## RhRuHf2 (Fm-3m)
MACE-MPA-0 (machine-learned potential) results
volume per atom: 17.3 Å^3/atom

## Sc2PdAg (P4/mmm)
PET-MAD-S 1.6 (machine-learned potential) results
volume per atom: 18.9 Å^3/atom

## La4PSbAs2 (Cmmm)
GGA-PBEsol results
volume per atom: 29.2 Å^3/atom

## Zr3Hf3Sc2N8 (Fmmm)
r2SCAN meta-GGA results
volume per atom: 11.7 Å^3/atom

## Al3Ag2 (P-3m1)
PET-MAD-S 1.6 (machine-learned potential) results
volume per atom: 17.8 Å^3/atom

## In2ZnCu2Se2S3 (Cm)
GGA-PBEsol results
volume per atom: 21.7 Å^3/atom

## TaMoSe4 (Cm)
rVV10 results
volume per atom: 22.0 Å^3/atom

## SnPbSSe (Pm)
rVV10 results
volume per atom: 28.1 Å^3/atom

## Bi3Ra2SbO12 (C2)
GGA-PBEsol results
remark: doubtful: the cell isn't fully relaxed
volume per atom: 17.6 Å^3/atom

## AlWSe4 (C2/m)
r2SCAN meta-GGA results
volume per atom: 21.7 Å^3/atom

## MnFe7 (Cmmm)
MEAM (force field) results
volume per atom: 11.8 Å^3/atom

## Ca4CuNi3Si8 (C2/m)
HISS results
volume per atom: 17.5 Å^3/atom

## W4S6TeSe (Pm)
r²SCAN+D3(BJ) results
volume per atom: 19.2 Å^3/atom

## Fe2TiTa5 (P-4m2)
MACE-MPA-0 (machine-learned potential) results
volume per atom: 16.0 Å^3/atom

## BaGeN2 (I-42d)
r2SCAN meta-GGA results
volume per atom: 15.8 Å^3/atom

## Sc4SbTeSe2 (P2/m)
r2SCAN meta-GGA results
volume per atom: 22.8 Å^3/atom